Computed values

Q: What does DLPNO-CCSD(T)/CBS//B3LYP-D4 plus ωB97M-V/SMD solvation give for the aqueous-phase attack of the OH⁻ ion that cleaves the Si–N bond of SiH(OH)₂-NHSiH₃ (a cluster representing silicon nitride) (3 additional explicit water molecules, 1 M etchant, associative mechanism) (remark: this method missed its lab check)?
A: The ΔGRC relative to isolated reactants (T = 25 °C) is -4.1 kJ/mol, the free energy of TS1 with respect to the isolated reactants at 25 °C (Si–O formation with 2 H transfers) is 48.7 kJ/mol, the ΔG of the first intermediate (adduct) vs. separated reactants at 25 °C is 15.6 kJ/mol, the G_rel of the 2nd TS (H transfer, 25 °C, reference: reactants at infinite separation) is 47.6 kJ/mol, the relative free energy at 25 °C of the adduct formed as the second intermediate, with the sum of the isolated reactants set to zero is 39.2 kJ/mol and the Gibbs energy ΔG of the post-reactive complex relative to the reactants at infinite separation (25 °C) is -36.4 kJ/mol.

Q: What does PBE0-D3(BJ)/SMD//B3LYP-D4 give for the aqueous cleavage of the Hf-O bond of Hf(OH)3-OTi(OH)3 (a cluster model of doped or mixed HfO2) by HCl (3 extra explicit H2O, [preassociated etchant] = 1 M, via initial coordination of the entering group to the metal) (remark: this method missed its lab check; includes the metal's uptake of water; the metal may hold too few waters; forms with a further bridge, which can be much lower, were left out)?
A: The ΔGRC relative to isolated reactants (T = 25 °C) is -75.9 kJ/mol, the free energy of the Hf–Cl bond-forming transition state TS1 relative to the isolated reactants at 25 °C is -41.3 kJ/mol, the Gibbs free energy of the first intermediate (bond intact, new non-water ligand on the metal) relative to the separated reactants at 25 °C is -75.0 kJ/mol, the G_rel of the 2nd TS (H transfer, 25 °C, reference: reactants at infinite separation) is -32.6 kJ/mol, the ΔG(separated reactants → Int2) at 25 °C, with the bond still intact and a new ligand other than water on the metal is -46.1 kJ/mol and the Gibbs free energy of TS3 (Hf-O bond cleavage) relative to the separated reactants at 25 °C is -3.3 kJ/mol.

Q: What does PBE0-D3(BJ)/SMD//B3LYP-D4 give for the aqueous cleavage of the Si-Si bond of Si(SiH3)F2-SiH3 (a cluster model of silicon) by water (3 further explicit waters, in pure water, associative path) (remark: this method missed its lab check)?
A: The ΔGRC relative to isolated reactants (T = 25 °C) is 21.3 kJ/mol, the free energy of TS1 with respect to the isolated reactants at 25 °C (Si–O formation with 2 H transfers) is 45.3 kJ/mol, the ΔG of the first intermediate (adduct) vs. separated reactants at 25 °C is 27.5 kJ/mol, the Gibbs free energy of TS2 (Si–Si bond cleavage) relative to the separated reactants at 25 °C is 77.0 kJ/mol, the ΔG of the second intermediate vs. separated reactants (bond broken, new group bound to the center, 25 °C) is 62.7 kJ/mol and the Gibbs energy ΔG of the post-reactive complex relative to the reactants at infinite separation (25 °C) is -85.8 kJ/mol.

Task: estimate the PBE0-D3(BJ)/SMD//B3LYP-D4 result for aqueous-phase Si-N cleavage by HF + H₃PO₄ in Si(NH₂)₃-NHSiH₃ (SiN cluster model) (associative mechanism, 3 additional explicit waters, preformed etchant complex at 1 mol/L) (remark: this method missed its lab check).
Answer: ΔGRC relative to isolated reactants (T = 25 °C) -24.3 kJ/mol, ΔG of the first intermediate (adduct) vs. separated reactants at 25 °C -86.0 kJ/mol, relative free energy at 25 °C of the adduct formed as the second intermediate, with the sum of the isolated reactants set to zero -79.2 kJ/mol, free energy of the Si–O bond-forming transition state TS3 relative to the isolated reactants at 25 °C -51.0 kJ/mol, Gibbs free energy change for forming the third intermediate (adduct) from the isolated reactants at 25 °C -92.6 kJ/mol and G_rel of the 4th intermediate (adduct, 25 °C, separated reactants as reference) -126.1 kJ/mol

Q: What does LC-ωPBE-D3(BJ)/SMD//B3LYP-D4 give for the aqueous cleavage of the B-O bond of B(OH)2-OPO(OH)2 (a cluster model of borophosphosilicate glass) by water (helped by H3PO4) (3 additional explicit water molecules, 1 M etchant, associative mechanism) (remark: this method missed its lab check)?
A: The ΔGRC relative to isolated reactants (T = 25 °C) is -5.6 kJ/mol, the free energy of the B–O bond-forming transition state TS1 relative to the isolated reactants at 25 °C is 20.1 kJ/mol, the ΔG of the first intermediate (adduct) vs. separated reactants at 25 °C is -17.9 kJ/mol, the relative free energy at 25 °C of the adduct formed as the second intermediate, with the sum of the isolated reactants set to zero is -7.7 kJ/mol, the Gibbs free energy of TS3 (B-O bond cleavage) relative to the separated reactants at 25 °C is 17.1 kJ/mol and the Gibbs energy ΔG of the post-reactive complex relative to the reactants at infinite separation (25 °C) is -24.4 kJ/mol.

Task: estimate the r2SCAN-D4/SMD//B3LYP-D4 result for the Ge-Ge bond-breaking attack of OH⁻(aq) on the GeH(GeH₃)(OH)-GeH₃ cluster model of germanium (3 additional explicit water molecules, 1 M etchant, associative mechanism) (remark: this method missed its lab check).
Answer: ΔGRC relative to isolated reactants (T = 25 °C) 8.1 kJ/mol, G_rel of the Ge–O bond-forming, H-transfer transition state TS1 (25 °C, zero at separated reactants) 34.9 kJ/mol, ΔG of the first intermediate (adduct) vs. separated reactants at 25 °C 31.7 kJ/mol, Gibbs free energy of TS2 (Ge–Ge bond cleavage) relative to the separated reactants at 25 °C 67.8 kJ/mol, ΔG of the second intermediate vs. separated reactants (bond broken, new group bound to the center, 25 °C) 54.1 kJ/mol and G_rel of the 3rd TS (H transfer, T = 25 °C, zero at separated reactants) 62.8 kJ/mol

Q: What does ωB97M-V/SMD//B3LYP-D4 give for the splitting of Ge(OH)₃-OGe(OH)₃ (GeO₂ model cluster) at the Ge–O bond by H₂O₂ (its O–O bond remaining unbroken) under aqueous conditions (3 additional explicit water molecules, 1 M etchant, associative mechanism) (remark: this method missed its lab check)?
A: The ΔGRC relative to isolated reactants (T = 25 °C) is 11.2 kJ/mol, the ΔG of the first intermediate (adduct) vs. separated reactants at 25 °C is 47.1 kJ/mol, the relative free energy at 25 °C of the adduct formed as the second intermediate, with the sum of the isolated reactants set to zero is 43.8 kJ/mol, the Gibbs free energy of TS3 (Ge-O bond cleavage) relative to the separated reactants at 25 °C is 43.9 kJ/mol and the Gibbs energy ΔG of the post-reactive complex relative to the reactants at infinite separation (25 °C) is 35.1 kJ/mol.

Q: What does ωB97M-V/SMD//B3LYP-D4 give for the reaction of Zr(OH)₃-NHZr(OH)₃ (a model cluster for the oxidized zirconium nitride surface) with H₂O₂ in water that breaks the Zr–N bond without O–O cleavage (3 additional explicit water molecules, 1 M etchant, pathway in which the metal first binds the incoming group) (remark: this method missed its lab check; includes the metal's uptake of water; the metal may hold too few waters; forms with a further bridge, which can be much lower, were left out)?
A: The ΔGRC relative to isolated reactants (T = 25 °C) is -132.2 kJ/mol, the Gibbs free energy of the first intermediate (bond intact, new non-water ligand on the metal) relative to the separated reactants at 25 °C is -146.3 kJ/mol, the free energy at 25 °C of the second activated complex (2 hydrogen transfers) relative to the sum of the individual reactant free energies is -89.7 kJ/mol, the ΔG(separated reactants → Int2) at 25 °C, with the bond still intact and a new ligand other than water on the metal is -156.3 kJ/mol, the free energy of intermediate 3 with respect to the isolated reactants at 25 °C (bond not yet cleaved, metal bearing a new group other than water) is -158.4 kJ/mol and the Gibbs energy ΔG of the post-reactive complex relative to the reactants at infinite separation (25 °C) is -195.2 kJ/mol.

Task: estimate the ωB97M-V/SMD//B3LYP-D4 result for HF₂⁻-mediated Ge–Si bond scission in the SiGe model cluster GeH₂(SiH₃)-SiH₃ in water (microsolvated by 3 additional H2O, c(etchant) = 1 mol/L, direct path without an adduct) (remark: this method missed its lab check).
Answer: ΔGRC relative to isolated reactants (T = 25 °C) 28.0 kJ/mol, G(TS) − G(separated reactants) at 25 °C for forming Ge-F, breaking Ge-Si and transferring H 159.7 kJ/mol and Gibbs energy ΔG of the post-reactive complex relative to the reactants at infinite separation (25 °C) 20.4 kJ/mol

Task: estimate the PBE0-D3(BJ)/SMD//B3LYP-D4 result for the aqueous oxidation of the Ge-H bond of GeH(SiH3)2-H (a cluster model of SiGe) by peracetic acid (3 further explicit waters, etchant at 1 mol/L, one-step oxidation) (remark: this method missed its lab check).
Answer: ΔGRC relative to isolated reactants (T = 25 °C) 22.9 kJ/mol, activation free energy ΔG‡ with respect to the isolated reactants for Ge–H/O–O cleavage and Ge–O/H–O formation with 2 H transferred at 25 °C 101.7 kJ/mol and Gibbs energy ΔG of the post-reactive complex relative to the reactants at infinite separation (25 °C) -331.5 kJ/mol

Q: What does PBE0-D3(BJ)/SMD//B3LYP-D4 give for the aqueous cleavage of the Ge-Ge bond of GeH3-GeH3 (a cluster model of germanium) by HF (microsolvated by 3 additional H2O, c(etchant) = 1 mol/L, direct path without an adduct) (remark: this method missed its lab check)?
A: The ΔGRC relative to isolated reactants (T = 25 °C) is 25.6 kJ/mol and the Gibbs free energy of the transition state (Ge–F formation, Ge–Ge cleavage and 4 H transfers) relative to the separated reactants at 25 °C is 158.0 kJ/mol.

Task: estimate the ωB97M-V/C-PCM//B3LYP-D4 result for Ge-H scission by F⁻(aq) (SiGe model cluster: Ge(SiH₃)(OH)₂-H) (3 additional explicit water molecules, 1 M etchant, associative mechanism) (remark: this method missed its lab check).
Answer: ΔGRC relative to isolated reactants (T = 25 °C) 19.0 kJ/mol, free energy of the Ge–F bond-forming transition state TS1 relative to the isolated reactants at 25 °C 37.2 kJ/mol, ΔG of the first intermediate (adduct) vs. separated reactants at 25 °C 26.3 kJ/mol, ΔG of the second intermediate vs. separated reactants (bond broken, new group bound to the center, 25 °C) 122.2 kJ/mol and Gibbs energy ΔG of the post-reactive complex relative to the reactants at infinite separation (25 °C) -7.7 kJ/mol

Q: What does ωB97M-V/C-PCM//B3LYP-D4 give for the aqueous cleavage of the Si-O bond of Si(CH3)3-OSi(OH)3 (a cluster model of a silylated oxide or low-k film) by HF with HCl (1 M pre-complexed etchant, +3 explicit H2O, direct reaction, no adduct formed) (remark: this method missed its lab check)?
A: The ΔGRC relative to isolated reactants (T = 25 °C) is 18.7 kJ/mol, the Gibbs free energy of the transition state (Si–F formation, Si–O cleavage, 2 H transfers) relative to the separated reactants at 25 °C is 91.1 kJ/mol and the Gibbs energy ΔG of the post-reactive complex relative to the reactants at infinite separation (25 °C) is 13.4 kJ/mol.

Q: What does r2SCAN-D4/SMD//B3LYP-D4 give for nucleophilic cleavage of the Si–Br bond in SiH₂(SiH₃)–Br (a cluster model for Si following a halogen etch) by the F⁻ anion in aqueous media (3 additional explicit water molecules, 1 M etchant, associative mechanism) (remark: this method missed its lab check)?
A: The ΔGRC relative to isolated reactants (T = 25 °C) is 30.6 kJ/mol, the ΔG(INT) vs. separated reactants (adduct, 25 °C) is -28.6 kJ/mol and the Gibbs energy ΔG of the post-reactive complex relative to the reactants at infinite separation (25 °C) is -47.2 kJ/mol.

Task: estimate the ωB97M-V/SMD//B3LYP-D4 result for ethylenediamine-assisted hydrolysis of the Si–O bond in the low-k organosilicate cluster model Si(CH₃)(OH)₂–OSiH₃ in aqueous solution (3 additional explicit water molecules, 1 M etchant, associative mechanism) (remark: this method missed its lab check).
Answer: ΔGRC relative to isolated reactants (T = 25 °C) 3.6 kJ/mol, free energy of TS1 with respect to the isolated reactants at 25 °C (Si–O formation with 2 H transfers) 54.7 kJ/mol, ΔG(INT) vs. separated reactants (adduct, 25 °C) 44.9 kJ/mol, Gibbs free energy of TS2 (Si–O bond cleavage) relative to the separated reactants at 25 °C 61.2 kJ/mol and Gibbs energy ΔG of the post-reactive complex relative to the reactants at infinite separation (25 °C) 12.4 kJ/mol

Task: estimate the DLPNO-CCSD(T)/CBS//B3LYP-D4 plus ωB97M-V/SMD solvation result for OH⁻-mediated Si–O bond scission in the SiO₂ model cluster Si(OH)₃-OSi(OH)₃ in water (2 additional explicit water molecules, 1 M etchant, associative mechanism) (remark: this method missed its lab check).
Answer: ΔGRC relative to isolated reactants (T = 25 °C) -36.7 kJ/mol, G_rel of the Si–O bond-forming, H-transfer transition state TS1 (25 °C, zero at separated reactants) 11.1 kJ/mol, ΔG(INT) vs. separated reactants (adduct, 25 °C) -13.1 kJ/mol, Gibbs free energy of TS2 (Si–O bond cleavage) relative to the separated reactants at 25 °C 3.8 kJ/mol and Gibbs energy ΔG of the post-reactive complex relative to the reactants at infinite separation (25 °C) -28.4 kJ/mol